DFT results

Within r2SCAN+rVV10, Fm-3m Ir(110) covered by Pnma YAlO3(001) (remark: an idealized interface; this method failed its lab check) is found to have an inverse interface capacitance with frozen ions of -0.5 m²/F and an added equivalent oxide thickness with frozen ions of -0.2 Å.